DFT-r2SCAN run on wurtzite GaN, Fe interstitial, net charge: +3, number of unpaired electrons: 5 finished: d(Fe–N) for the 3 closest N atoms = 1.94 Å, radial force constant kr between Fe and each of its 3 nearest N neighbours = 8.9 eV/Å², d(Fe–Ga) for the 3 closest Ga atoms = 2.43 Å, radial force constant kr between Fe and each of its 3 nearest Ga neighbours = 7.5 eV/Å², Fe–Ga distance (4th to 6th nearest Ga atoms) = 2.53 Å, k_stretch(Fe–Ga) for the 4th–6th nearest Ga = 6.0 eV/Å²